Computed values

compound & symmetry & theory & remark & result & expt. \\
\hline
LiAgSO4 & I-4 & MACE-MPA-0 (machine-learned potential) & - & shear modulus (Hill average) 10.44 GPa; Young's modulus (Hill average) 28.82 GPa; elastic constant C11 55.55 GPa; elastic constant C12 31.42 GPa; elastic constant C13 34.79 GPa; elastic constant C33 48.74 GPa & - \\
monoclinic CoPt3Cu8Al2 & Pm, no. 6 & EAM (force field) & - & shear modulus (Hill average) 34.84 GPa; Young's modulus (Hill average) 95.96 GPa; highest zone-centre vibration of the computed cell 361.4 cm⁻¹; energy of mixing from Pt2Cu4Al and Co2Cu4Al in the R3m structure -11.37 meV/atom; Poisson's ratio (Hill average) 0.377; longitudinal speed of sound in a polycrystal 4.027 km/s & - \\
tetragonal Hg2SiTe4 & I-42m, no. 121 & PET-MAD-S 1.6 (machine-learned potential) & - & shear modulus (Hill average) 11.52 GPa; Young's modulus (Hill average) 29.89 GPa; elastic constant C11 34.86 GPa; elastic constant C12 14.42 GPa; elastic constant C13 22.63 GPa; elastic constant C33 34.23 GPa & - \\
monoclinic Ti3Pt5Ag4 & Cm, no. 8 & PET-OMat-S (machine-learned potential) & - & shear modulus (Hill average) 30.80 GPa; Young's modulus (Hill average) 84.57 GPa; highest zone-centre vibration of the computed cell 244.4 cm⁻¹; energy of mixing from Pt2Ag and Ti2Ag in the Cmmm structure -381.9 meV/atom; Poisson's ratio (Hill average) 0.373; longitudinal speed of sound in a polycrystal 3.420 km/s & - \\
monoclinic ordered Hf0.5Ti0.5Pd2O6 & C2/m, no. 12 & SevenNet-0 (machine-learned potential) & - & shear modulus (Hill average) 50.15 GPa; Young's modulus (Hill average) 138.6 GPa; highest zone-centre vibration of the computed cell 640.7 cm⁻¹; energy of mixing from TiPd2O6 and HfPd2O6 in the P-31m structure 2.718 meV/atom; Poisson's ratio (Hill average) 0.382; longitudinal speed of sound in a polycrystal 6.177 km/s & - \\
tetragonal Mo8Rh4AlNi3 & I4/mmm, no. 139 & PET-OMat-S (machine-learned potential) & - & shear modulus (Hill average) 99.15 GPa; Young's modulus (Hill average) 259.4 GPa; highest zone-centre vibration of the computed cell 374.7 cm⁻¹; energy of mixing from Mo2RhAl and Mo2RhNi in the P4/mmm structure 2.769 meV/atom; Poisson's ratio (Hill average) 0.308; longitudinal speed of sound in a polycrystal 5.956 km/s & - \\
monoclinic CsMgTlTe2 & C2/m, no. 12 & PET-OMAD-S (machine-learned potential) & - & shear modulus (Hill average) 6.94 GPa; Young's modulus (Hill average) 17.78 GPa; Poisson's ratio (Hill average) 0.280; longitudinal speed of sound in a polycrystal 2.073 km/s; transverse speed of sound in a polycrystal 1.146 km/s; elastic Debye temperature 112.3 K & - \\
rhombohedral CdGaSbSe & R3m, no. 160 & PET-OMAD-S (machine-learned potential) & - & shear modulus (Hill average) 20.86 GPa; Young's modulus (Hill average) 54.73 GPa; elastic constant C11 81.50 GPa; elastic constant C12 34.05 GPa; elastic constant C13 28.55 GPa; elastic constant C33 90.18 GPa & - \\
Y4NiPd3Si2 & Cm & PET-OMat-S (machine-learned potential) & - & shear modulus (Hill average) 31.00 GPa; Young's modulus (Hill average) 84.42 GPa; highest zone-centre vibration of the computed cell 322.4 cm⁻¹; energy of mixing from Y2Ni2Si and Y2Pd2Si in the Immm structure 1.185 meV/atom; Poisson's ratio (Hill average) 0.362; longitudinal speed of sound in a polycrystal 4.644 km/s & - \\
Cs2CdAsH & P21/m & PET-OMat-S (machine-learned potential) & - & shear modulus (Hill average) 6.96 GPa; Young's modulus (Hill average) 17.81 GPa; Poisson's ratio (Hill average) 0.279; longitudinal speed of sound in a polycrystal 2.336 km/s; transverse speed of sound in a polycrystal 1.294 km/s; elastic Debye temperature 129.6 K & - \\
Sr2ZnNAs & P21/m & PET-MAD-S 1.6 (machine-learned potential) & - & shear modulus (Hill average) 34.24 GPa; Young's modulus (Hill average) 84.69 GPa; Poisson's ratio (Hill average) 0.237; longitudinal speed of sound in a polycrystal 4.528 km/s; transverse speed of sound in a polycrystal 2.659 km/s; elastic Debye temperature 310.4 K & - \\
Sc2Mn2FeCo3C2 & Fmmm & PET-OMat-S (machine-learned potential) & - & shear modulus (Hill average) 86.75 GPa; Young's modulus (Hill average) 224.8 GPa; highest zone-centre vibration of the computed cell 662.7 cm⁻¹; energy of mixing from ScMnCo2C and ScMnFe2C in the P4/mmm structure -4.341 meV/atom; Poisson's ratio (Hill average) 0.296; longitudinal speed of sound in a polycrystal 6.706 km/s & - \\
monoclinic HfNb2Sn & P21/m, no. 11 & PET-OMAD-S (machine-learned potential) & doubtful & shear modulus (Hill average) 42.03 GPa; Young's modulus (Hill average) 114.1 GPa; Poisson's ratio (Hill average) 0.357; longitudinal speed of sound in a polycrystal 4.303 km/s; transverse speed of sound in a polycrystal 2.030 km/s; elastic Debye temperature 252.0 K & - \\
monoclinic Ni8CuAu2 & C2/m, no. 12 & EAM (force field) & - & shear modulus (Hill average) 53.47 GPa; Young's modulus (Hill average) 142.9 GPa; highest zone-centre vibration of the computed cell 272.8 cm⁻¹; energy of mixing from Ni8Cu3 and Ni8Au3 in the C2/m structure -17.52 meV/atom; Poisson's ratio (Hill average) 0.337; longitudinal speed of sound in a polycrystal 4.318 km/s & - \\
orthorhombic copper germanium sulphide (Cu2GeS3) & Cmc21, no. 36 & PBEsol & - & shear modulus (Hill average) 36.47 GPa; Young's modulus (Hill average) 95.81 GPa; Poisson's ratio (Hill average) 0.314; longitudinal speed of sound in a polycrystal 5.419 km/s; transverse speed of sound in a polycrystal 2.824 km/s & Cu2GeS3 (high-temperature cubic, F-43m): longitudinal speed of sound 5.66 km/s (polycrystal, ultrasonic) \\
tetragonal MgSc2Hf & P4/mmm, no. 123 & SevenNet-0 (machine-learned potential) & - & shear modulus (Hill average) 10.68 GPa; Young's modulus (Hill average) 30.22 GPa; elastic constant C11 78.26 GPa; elastic constant C12 48.35 GPa; elastic constant C13 55.61 GPa; elastic constant C33 60.24 GPa & - \\
orthorhombic Fe2CoPt3 & Cmmm, no. 65 & EAM (force field) & - & shear modulus (Hill average) 59.67 GPa; Young's modulus (Hill average) 164.2 GPa; Poisson's ratio (Hill average) 0.376; longitudinal speed of sound in a polycrystal 4.287 km/s; transverse speed of sound in a polycrystal 1.914 km/s; elastic Debye temperature 274.5 K & - \\
cubic Mn8FeNi3As4 & P-43m, no. 215 & PET-OMat-S (machine-learned potential) & - & shear modulus (Hill average) 26.64 GPa; Young's modulus (Hill average) 75.43 GPa; highest zone-centre vibration of the computed cell 272.4 cm⁻¹; energy of mixing from Mn2FeAs and Mn2NiAs in the F-43m structure -1.675 meV/atom; Poisson's ratio (Hill average) 0.416 & - \\
trigonal SrInGeH & P3m1, no. 156 & r2SCAN & - & shear modulus (Hill average) 33.70 GPa; Young's modulus (Hill average) 81.00 GPa; elastic constant C11 118.4 GPa; elastic constant C12 34.43 GPa; elastic constant C13 19.49 GPa; elastic constant C33 56.00 GPa & - \\
orthorhombic CaN6 & Fddd, no. 70 & HSE06 & - & shear modulus (Hill average) 24.14 GPa; Young's modulus (Hill average) 61.80 GPa; Poisson's ratio (Hill average) 0.280; longitudinal speed of sound in a polycrystal 6.009 km/s; transverse speed of sound in a polycrystal 3.321 km/s; elastic Debye temperature 463.2 K & - \\
monoclinic ZrTi2PdNi3P4 & Pm, no. 6 & SevenNet-l3i5 (machine-learned potential) & - & shear modulus (Hill average) 61.78 GPa; Young's modulus (Hill average) 163.1 GPa; highest zone-centre vibration of the computed cell 401.2 cm⁻¹; energy of mixing from Zr3PdNi3P4 and Ti3PdNi3P4 in the Pm structure 8.514 meV/atom; Poisson's ratio (Hill average) 0.320; longitudinal speed of sound in a polycrystal 6.097 km/s & - \\
monoclinic arsenious oxide (As2O3) & C2, no. 5 & rev-vdW-DF2 & - & shear modulus (Hill average) 5.83 GPa; Young's modulus (Hill average) 15.58 GPa; Poisson's ratio (Hill average) 0.336 & As2O3 (amorphous): shear modulus 4.5 GPa, Young's modulus 11.9 GPa, Poisson's ratio 0.32 \\
tetragonal In2CS & P-4m2, no. 115 & PET-OMAD-S+D3(BJ) (machine-learned potential) & - & shear modulus (Hill average) 33.89 GPa; Young's modulus (Hill average) 89.86 GPa; elastic constant C11 161.6 GPa; elastic constant C12 29.57 GPa; elastic constant C13 65.52 GPa; elastic constant C33 129.7 GPa & - \\
cubic LiNbCoAl & F-43m, no. 216 & PET-OMat-S+D3(BJ) (machine-learned potential) & - & shear modulus (Hill average) 99.26 GPa; Young's modulus (Hill average) 244.8 GPa; Poisson's ratio (Hill average) 0.233; longitudinal speed of sound in a polycrystal 6.865 km/s; transverse speed of sound in a polycrystal 4.051 km/s; elastic Debye temperature 572.0 K & - \\
WGaSe4 & C2/m & PBEsol & - & shear modulus (Hill average) 28.02 GPa; Young's modulus (Hill average) 73.64 GPa; highest zone-centre vibration of the computed cell 281.2 cm⁻¹; Poisson's ratio (Hill average) 0.314; longitudinal speed of sound in a polycrystal 3.718 km/s; transverse speed of sound in a polycrystal 1.936 km/s & - \\
monoclinic ordered AtBr2.5Cl0.5 & Cm, no. 8 & PET-MAD-S 1.6+D3(BJ) (machine-learned potential) & - & shear modulus (Hill average) 5.28 GPa; Young's modulus (Hill average) 13.84 GPa; highest zone-centre vibration of the computed cell 267.9 cm⁻¹; energy of mixing from AtCl3 and AtBr3 in the Cmc21 structure -2.651 meV/atom; Poisson's ratio (Hill average) 0.309 & - \\
monoclinic Si4GeCSn2 & Pm, no. 6 & PET-OMat-S (machine-learned potential) & - & shear modulus (Hill average) 34.76 GPa; Young's modulus (Hill average) 90.20 GPa; highest zone-centre vibration of the computed cell 570.6 cm⁻¹; Poisson's ratio (Hill average) 0.297; Vickers hardness (empirical estimate) 5.249 GPa; longitudinal speed of sound in a polycrystal 5.346 km/s & - \\
monoclinic Pt2Co4NiIr3Al10 & Cm, no. 8 & MACE-MPA-0 (machine-learned potential) & - & shear modulus (Hill average) 69.49 GPa; Young's modulus (Hill average) 186.8 GPa; highest zone-centre vibration of the computed cell 372.8 cm⁻¹; Poisson's ratio (Hill average) 0.344; longitudinal speed of sound in a polycrystal 5.468 km/s; transverse speed of sound in a polycrystal 2.663 km/s & - \\
orthorhombic V6Cr2Mo3In & Immm, no. 71 & SevenNet-l3i5 (machine-learned potential) & - & shear modulus (Hill average) 44.50 GPa; Young's modulus (Hill average) 125.3 GPa; highest zone-centre vibration of the computed cell 289.7 cm⁻¹; energy of mixing from V6Cr5In and V6Mo5In in the Immm structure -21.09 meV/atom; Poisson's ratio (Hill average) 0.408; longitudinal speed of sound in a polycrystal 6.055 km/s & - \\
monoclinic Zr3TaAl2C2 & Cm, no. 8 & SevenNet-0 (machine-learned potential) & - & shear modulus (Hill average) 48.12 GPa; Young's modulus (Hill average) 128.1 GPa; highest zone-centre vibration of the computed cell 596.4 cm⁻¹; energy of mixing from Ta2AlC and Zr2AlC in the P63/mmc structure -1.944 meV/atom; Poisson's ratio (Hill average) 0.331; longitudinal speed of sound in a polycrystal 5.375 km/s & - \\
tetragonal WSO2 & P4/mmm, no. 123 & vdW-DF-C09 & - & shear modulus (Hill average) 90.11 GPa; Young's modulus (Hill average) 231.8 GPa; Poisson's ratio (Hill average) 0.286; longitudinal speed of sound in a polycrystal 7.056 km/s; transverse speed of sound in a polycrystal 3.862 km/s; elastic Debye temperature 498.3 K & - \\
tetragonal ZrCoCu2 & I4/mmm, no. 139 & EAM (force field) & doubtful: it relaxed to a cell whose proportions differ from the given one's by over 8% & shear modulus (Hill average) 24.85 GPa; Young's modulus (Hill average) 70.20 GPa; elastic constant C11 148.6 GPa; elastic constant C12 146.1 GPa; elastic constant C13 112.5 GPa; elastic constant C33 164.4 GPa & - \\